DFT results

formula; space group; case; functional; remark; result
reaction MoO2(acac)2* → MoO2(CH3C(O)CC(CH3)O)(acac)* + H* on Mo(110) precovered with 3.4 C2H5 per nm²; -; 1.75 nm² cell, acac: acetylacetonate; rev-vdW-DF2; this method missed its lab check on clean surfaces' barriers; "forward activation barrier from the adsorbed reactant 0.69 eV; transition-state energy relative to the gas-phase reactant -4.35 eV; coverage-induced shift of the transition-state energy from its clean-surface value, both relative to the gas phase 1.06 eV"
low-cristobalite SiO2(101) with 4.9 single silanol groups per square nanometre; -; "reaction O-Sb(OEt)2* → O-Sb(OH)(OEt)* + CH2=CH2 (alkene elimination; following O-H* + Sb(OEt)3 → O-Sb(OEt)2* + EtOH; the grafted Sb is bonded to one O of the surface), 1.63 nm² supercell"; r2SCAN+rVV10; -; "distance between O and H at the transition state, the shorter of two bonds the reaction forms 1.01 Å; TS bond distance O-H, longer of the two bonds formed in the reaction 1.32 Å; R(O-C) in the transition-state geometry, bond broken 2.00 Å; R(C-H) in the transition-state geometry, bond broken 1.29 Å; R(O-H) in the transition-state geometry, bond broken 1.59 Å; lower bound on the imaginary frequency of the transition state 912 1/cm"
wurtzite-structure Al0.75Sc0.25N with 6.25% cation-site occupancy by silicon and 2.08% charge-compensating metal-site vacancies; -; (0001) layer, +3% biaxial strain, one quasi-random Al32Sc12Si3N48 structure, lowest polarization-inversion path found with no constraint on the path, 48 formula units; PBEsol; not checked against measurements; ferroelectric switching barrier 43.6 meV per formula unit
amorphous GeSe; -; reaction Ge-Se + H2O → Ge-OH + H-Se of one molecule with one Ge-Se bond, at one 2.4 Å bond picked for a low product, with the attacked Ge bonded to 4 Se, and the leaving Se to 2 Ge at an angle of 94° to the bond, with the molecule beside it, before it reacts; r2SCAN+rVV10; a learned potential made the glass; "Ge···Se separation of the attacked centre and the leaving atom 2.40 Å; Ge···O separation of the attacked centre and the guest molecule's O 4.04 Å; distance of the transferred hydrogen atom from the molecule's oxygen atom 0.98 Å; distance between the leaving-group selenium and the transferring hydrogen 2.46 Å"
cobalt monoaluminide; Pm-3m; chemical (antisite) disorder, S = 0.51 on a scale from 0 (random) to 1 (ordered), ferromagnetic start, no lattice vibrations, directional average; PBEsol + Kubo-Greenwood; "not checked against measurements; functionals differ widely on it; a cell changed shape, which a film might not allow"; "single-spin-channel residual resistivity ρ0 (spin parallel to the initial magnetisation) 200 μΩ·cm; single-spin-channel residual resistivity ρ0 (spin antiparallel to the initial magnetisation) 540 μΩ·cm"
c-boron nitride; -; B-site Re (ReB); r2SCAN; this charge state isn't settled; "shortest Re–N bond length, q = +2 1.83 Å; off-center distance of the Re dopant, charge state +2 0.03 Å; shortest Re–N bond length, q = +1 1.85 Å; off-center distance of the Re dopant, charge state +1 0.02 Å; shortest Re–N bond length, q = 0 1.87 Å; off-center distance of the Re dopant, charge state 0 0.01 Å"
titanium trialuminide; I4/mmm; randomly distributed Ti_Al substitutional defects, D022 structure, 12.0 per 100 lattice sites (16% of the Al sites), ferromagnetic starting moments; PBEsol; "from only two cells; relaxed without spin"; "d_min(Ti–Ti) 2.71 Å; shortest Ti–Al distance 2.66 Å; d_min(Al–Al) 2.67 Å"
amorphous In2O3 (a-In2O3); -; "O atom (bonded to 4 In; 3.11 Å from the defect) at interstitial H (charge -1; as H on metal; nearest metals In at 1.9 Å, In at 2.0 Å, In at 2.8 Å, In at 3.0 Å and In at 3.3 Å)"; r2SCAN; "such values missed their lab check; a learned potential made the glass; usually not the lowest form at this charge"; "¹⁷O quadrupolar coupling constant C_Q -2.18 MHz; EFG tensor asymmetry 0.85"